LAK on r2SCAN geometries gives R3m-structured InGaZnO4 with 4.9×10²⁰ Sb atoms per cubic centimeter in place of 4% of its Zn atoms (ordered uncharged dopants of point symmetry m, crystal with separate gallium and zinc layers, r2SCAN-optimized lattice of the undoped material, spin-orbit effects ignored) (remark: not checked against measurements) an electron Fermi energy referenced to the conduction band edge of 0.590 eV. TASK on r2SCAN geometries predicts that Br-doped cubic ZnS (F-43m) with 1.56% of the S sites substituted (4.0×10²⁰ cm⁻³) (non-SOC calculation, ordered array of neutral impurities, host at its undoped r2SCAN lattice constants) (remark: not checked against measurements) has an electron Fermi energy referenced to the conduction band edge of 0.631 eV. LAK on r2SCAN geometries gives Zn2SnO4 (P4122) with Cl on 1.56% of the O sites (7.7×10²⁰ cm⁻³) (periodic array of neutral dopants, site beside 3 Zn and 1 Sn, at the undoped r2SCAN lattice, no spin-orbit coupling) (remark: not checked against measurements) an EF − EC (undoped host with the same number of electrons in jellium) of 0.947 eV. LAK on r2SCAN geometries gives R3m-structured InGaZnO4 with 7.7×10²⁰ Ta atoms per cubic centimeter in place of 6.25% of its Zn atoms (ordered uncharged dopants of point symmetry m, crystal with separate gallium and zinc layers, r2SCAN-optimized lattice of the undoped material, spin-orbit effects ignored) (remark: not checked against measurements) an EF − EC (undoped host with the same number of electrons in jellium) of 1.708 eV. r2SCAN meta-GGA predicts that R3m-structured InGaZnO4 with 4.9×10²⁰ F atoms per cubic centimeter in place of 1% of its O atoms (Ga and Zn separated into different layers, periodic neutral dopants, 1Ga+3Zn neighbor site, undoped r2SCAN lattice parameters, site sym. 3m, w/o SOC) (remark: not checked against measurements; another form is close in energy, and other methods may prefer it) has an EF − EC (rigid-band approximation, undoped host at the same electron concentration) of 0.788 eV and a g(EF) of the undoped host in the rigid-band model at equal electron concentration of 1.1e+21 per eV per cm³. TASK on r2SCAN geometries gives bulk BP (F-43m) in which Si substitutes for 6.25% of the B (N_Si = 2.7×10²¹ cm⁻³) (non-SOC calculation, ordered array of neutral impurities, host at its undoped r2SCAN lattice constants) (remark: not checked against measurements) an EF − EC (undoped host with the same number of electrons in jellium) of 0.500 eV. r2SCAN meta-GGA gives Se-substituted AlAs (F-43m, 3.12% Se occupancy on the As site, 6.8×10²⁰ cm⁻³) (non-SOC calculation, ordered array of neutral impurities, host at its undoped r2SCAN lattice constants) (remark: not checked against measurements) an EF − EC (undoped host with the same number of electrons in jellium) of 0.330 eV. r2SCAN meta-GGA gives In2O3 in the Ia-3 structure with 1.04% substitution of O by Cl (4.8×10²⁰ cm⁻³) (non-SOC calculation, ordered array of neutral impurities, host at its undoped r2SCAN lattice constants) (remark: not checked against measurements) an EF − EC (undoped host with the same number of electrons in jellium) of 0.846 eV. r2SCAN meta-GGA predicts that R3m-structured InGaZnO4 with 4.9×10²⁰ Ge atoms per cubic centimeter in place of 4% of its Ga atoms (gallium and zinc occupying different crystal layers, neutral dopant superlattice, r2SCAN cell parameters of the undoped host, SOC excluded) (remark: not checked against measurements) has an EF − EC (undoped host with the same number of electrons in jellium) of 0.789 eV. HSE06 on r2SCAN geometries predicts that wurtzite CdS (P63mc) with Cl on 2.78% of the S sites (5.5×10²⁰ cm⁻³) (periodic array of neutral dopants, at the undoped r2SCAN+rVV10 lattice, no spin-orbit coupling) (remark: not checked against measurements) has an EF − EC (undoped host with the same number of electrons in jellium) of 0.972 eV. LAK on r2SCAN geometries predicts that GaP (F-43m) with Si on 1.56% of the Ga sites (3.9×10²⁰ cm⁻³) (periodic array of neutral dopants, at the undoped r2SCAN lattice, no spin-orbit coupling) (remark: not checked against measurements; the sampled k-points may miss some valleys) has an EF − EC (undoped host with the same number of electrons in jellium) of 0.138 eV. LAK on r2SCAN geometries gives bulk AlSb (F-43m) in which Se substitutes for 6.25% of the Sb (N_Se = 1.1×10²¹ cm⁻³) (neutral dopant repeated periodically, cell clamped at the dopant-free r2SCAN+rVV10 lattice, SO coupling ignored) (remark: not checked against measurements; the sampled k-points may miss some valleys) an EF − EC (undoped host with the same number of electrons in jellium) of 0.258 eV.